## Li4RhH4 (space group I4/m), r2SCAN structure
PBEsol + Boltzmann transport with a constant mean free path results
remark: the same calculation in r2SCAN missed its lab check; a component's sign depends on the scattering that is assumed
ordinary low-field Hall coefficient RH for B ∥ a at 295 K (negative for electrons): -0.413 ×10⁻¹⁰ m³/C
RH (ordinary, B → 0, B ∥ c, T = 295 K, negative if electron-like): -8.00 ×10⁻¹⁰ m³/C
orientationally averaged weak-field ordinary Hall coefficient at 295 K: -2.94 ×10⁻¹⁰ m³/C

## AuCd3 (space group P63cm), r2SCAN-relaxed structure
HSE06 + Boltzmann transport with a constant mean free path results
remark: the same calculation in r2SCAN missed its lab check
ordinary low-field Hall coefficient RH for B ∥ a at 295 K (negative for electrons): 2.96 ×10⁻¹⁰ m³/C
RH (ordinary, B → 0, B ∥ c, T = 295 K, negative if electron-like): -2.46 ×10⁻¹⁰ m³/C
orientationally averaged weak-field ordinary Hall coefficient at 295 K: 1.15 ×10⁻¹⁰ m³/C

## Mo2IrB2 (space group Pnnm), after r2SCAN structural relaxation, unit cell with c < a < b
r2SCAN + Boltzmann transport with a constant relaxation time results
remark: this method missed its lab check on Hall coefficients for a constant mean free path; the mean Hall coefficient's sign depends on the scattering that is assumed
ordinary low-field Hall coefficient RH for B ∥ a at 295 K (negative for electrons): -2.80 ×10⁻¹⁰ m³/C
weak-field ordinary Hall coefficient at 295 K with the magnetic field along the b axis: -5.54 ×10⁻¹⁰ m³/C
RH (ordinary, B → 0, B ∥ c, T = 295 K, negative if electron-like): 2.56 ×10⁻¹⁰ m³/C
orientationally averaged weak-field ordinary Hall coefficient at 295 K: -1.93 ×10⁻¹⁰ m³/C

## Re2N (space group P63/mmc), r2SCAN-relaxed structure
r2SCAN + SOC + Boltzmann transport with a constant mean free path results
remark: the same calculation in r2SCAN missed its lab check
ordinary low-field Hall coefficient RH for B ∥ a at 295 K (negative for electrons): -0.988 ×10⁻¹⁰ m³/C
RH (ordinary, B → 0, B ∥ c, T = 295 K, negative if electron-like): -2.05 ×10⁻¹⁰ m³/C
orientationally averaged weak-field ordinary Hall coefficient at 295 K: -1.34 ×10⁻¹⁰ m³/C

## CsGa7 (space group R-3m), r2SCAN-relaxed structure
HSE06 + Boltzmann transport with a constant relaxation time results
remark: the same calculation in r2SCAN missed its lab check on Hall coefficients for a constant mean free path; a component's sign depends on the scattering that is assumed; so anisotropic that a polycrystal's value can lie far from the mean
ordinary low-field Hall coefficient RH for B ∥ a at 295 K (negative for electrons): -44.3 ×10⁻¹⁰ m³/C
RH (ordinary, B → 0, B ∥ c, T = 295 K, negative if electron-like): 23.8 ×10⁻¹⁰ m³/C
orientationally averaged weak-field ordinary Hall coefficient at 295 K: -21.6 ×10⁻¹⁰ m³/C

## W, r2SCAN-relaxed structure
r2SCAN + SOC + Boltzmann transport with a constant relaxation time results
remark: the same calculation in r2SCAN missed its lab check on Hall coefficients for a constant mean free path; the mean Hall coefficient's sign depends on the scattering that is assumed
ordinary RH at 295 K (low-field limit, negative if electron-like): 0.651 ×10⁻¹⁰ m³/C

## monoclinic Nb6C5, after r2SCAN structural relaxation, unit cell with c < a < b
HSE06 + Boltzmann transport with a constant mean free path results
remark: the same calculation in r2SCAN missed its lab check
orientationally averaged weak-field ordinary Hall coefficient at 295 K: -2.94 ×10⁻¹⁰ m³/C

## YRhGa (space group Pnma), r2SCAN structure, axes b < a < c
PBEsol + Boltzmann transport with a constant mean free path results
remark: the same calculation in r2SCAN missed its lab check; so anisotropic that a polycrystal's value can lie far from the mean
ordinary low-field Hall coefficient RH for B ∥ a at 295 K (negative for electrons): 4.84 ×10⁻¹⁰ m³/C
weak-field ordinary Hall coefficient at 295 K with the magnetic field along the b axis: -9.29 ×10⁻¹⁰ m³/C
RH (ordinary, B → 0, B ∥ c, T = 295 K, negative if electron-like): 3.74 ×10⁻¹⁰ m³/C
orientationally averaged weak-field ordinary Hall coefficient at 295 K: -0.239 ×10⁻¹⁰ m³/C

## SrIn4 (space group C2/m), r2SCAN-relaxed structure, b < c < a
LAK + Boltzmann transport with a constant mean free path results
remark: the same calculation in r2SCAN missed its lab check; the mean Hall coefficient's sign depends on the scattering that is assumed; so anisotropic that a polycrystal's value can lie far from the mean
orientationally averaged weak-field ordinary Hall coefficient at 295 K: -0.477 ×10⁻¹⁰ m³/C

## LiMgAuSn (space group F-43m), r2SCAN-relaxed structure
LAK + Boltzmann transport with a constant mean free path results
remark: the same calculation in r2SCAN missed its lab check; the lattice has imaginary phonons at 295 K in one or more functionals
ordinary RH at 295 K (low-field limit, negative if electron-like): 2.17 ×10⁻¹⁰ m³/C

## LaRh2Ge2 (space group I4/mmm), r2SCAN-relaxed structure
PBEsol + Boltzmann transport with a constant mean free path results
remark: the same calculation in r2SCAN missed its lab check; a component's sign depends on the scattering that is assumed; so anisotropic that a polycrystal's value can lie far from the mean
ordinary low-field Hall coefficient RH for B ∥ a at 295 K (negative for electrons): 3.00 ×10⁻¹⁰ m³/C
RH (ordinary, B → 0, B ∥ c, T = 295 K, negative if electron-like): -5.20 ×10⁻¹⁰ m³/C
orientationally averaged weak-field ordinary Hall coefficient at 295 K: 0.266 ×10⁻¹⁰ m³/C

## KHg2 (space group Imma), r²SCAN geometry, a < b < c setting
HSE06 + Boltzmann transport with a constant mean free path results
remark: the same calculation in r2SCAN missed its lab check
ordinary low-field Hall coefficient RH for B ∥ a at 295 K (negative for electrons): -2.03 ×10⁻¹⁰ m³/C
weak-field ordinary Hall coefficient at 295 K with the magnetic field along the b axis: -2.87 ×10⁻¹⁰ m³/C
RH (ordinary, B → 0, B ∥ c, T = 295 K, negative if electron-like): -1.59 ×10⁻¹⁰ m³/C
orientationally averaged weak-field ordinary Hall coefficient at 295 K: -2.17 ×10⁻¹⁰ m³/C

## Re3B (space group Cmcm), structure optimized with r2SCAN, axes chosen so that b > c > a
r2SCAN + SOC + Boltzmann transport with a constant mean free path results
remark: the same calculation in r2SCAN missed its lab check; so anisotropic that a polycrystal's value can lie far from the mean
ordinary low-field Hall coefficient RH for B ∥ a at 295 K (negative for electrons): -1.16 ×10⁻¹⁰ m³/C
weak-field ordinary Hall coefficient at 295 K with the magnetic field along the b axis: -0.071 ×10⁻¹⁰ m³/C
RH (ordinary, B → 0, B ∥ c, T = 295 K, negative if electron-like): -1.35 ×10⁻¹⁰ m³/C
orientationally averaged weak-field ordinary Hall coefficient at 295 K: -0.860 ×10⁻¹⁰ m³/C

## pyrite-type AuSb2, r2SCAN-relaxed structure
HSE06 + Boltzmann transport with a constant mean free path results
remark: the same calculation in r2SCAN missed its lab check
ordinary RH at 295 K (low-field limit, negative if electron-like): -1.03 ×10⁻¹⁰ m³/C

## LiPdH (space group P4/mmm), r2SCAN-relaxed structure
PBEsol + Boltzmann transport with a constant mean free path results
remark: the same calculation in r2SCAN missed its lab check; a component's sign depends on the scattering that is assumed
ordinary low-field Hall coefficient RH for B ∥ a at 295 K (negative for electrons): -3.05 ×10⁻¹⁰ m³/C
RH (ordinary, B → 0, B ∥ c, T = 295 K, negative if electron-like): 3.34 ×10⁻¹⁰ m³/C
orientationally averaged weak-field ordinary Hall coefficient at 295 K: -0.924 ×10⁻¹⁰ m³/C

## La4RuCd (space group F-43m), r2SCAN structure
LAK + Boltzmann transport with a constant mean free path results
remark: the same calculation in r2SCAN missed its lab check
ordinary RH at 295 K (low-field limit, negative if electron-like): 0.949 ×10⁻¹⁰ m³/C